Computed values

Formula & System & Functional & Remark & Result \\
\hline
Ge–Ge bond cleavage in the SiGe cluster model GeH(SiH₃)₂-GeH₃ by HF₂⁻ in aqueous solution & 3 additional explicit water molecules, 1 M etchant, direct pathway without an adduct, not the lowest path found & LC-ωPBE-D3(BJ)/SMD//B3LYP-D4 & this method missed its lab check; ωB97M-V's barriers for Ge and SiGe are far above those from measured etch rates & Gibbs energy barrier at 25 °C (largest rise from the reactants or any minimum reached first) 183.1 kJ/mol \\
aqueous cleavage of the Si-O bond of SiF2-O in the ring SiF2O(SiH2O)4 (a cluster model of SiO2) by HF with H3O⁺ & 1 M pre-complexed etchant, +3 explicit H2O, associative route & ωB97M-V/C-PCM//B3LYP-D4 & this method missed its lab check & Gibbs energy barrier at 25 °C (largest rise from the reactants or any minimum reached first) 66.6 kJ/mol; log10 of the Eyring rate per bond in s⁻¹ (25 °C, 1 mol/L of preassociated etchant) 1.1 \\
aqueous cleavage of the Si-O bond of Si(CH3)3-OSi(OH)3 (a cluster model of a silylated oxide or low-k film) by HCl & 3 additional explicit water molecules, 1 M preassociated etchant, direct pathway without adduct formation & PBE0-D3(BJ)/SMD//B3LYP-D4 & this method missed its lab check & Gibbs energy barrier at 25 °C (largest rise from the reactants or any minimum reached first) 104.9 kJ/mol; log10 of the Eyring rate per bond in s⁻¹ (25 °C, 1 mol/L of preassociated etchant) -5.6 \\
wet-etch step in which HF in water breaks the Si-C bond of the SiC or SiCO model cluster Si(OH)₃-CH₂SiH₃ & with 4 extra explicit water molecules and 1 M etchant, via an associative route other than the lowest route identified & LC-ωPBE-D3(BJ)/SMD//B3LYP-D4 & this method missed its lab check & Gibbs energy barrier at 25 °C (largest rise from the reactants or any minimum reached first) 179.1 kJ/mol \\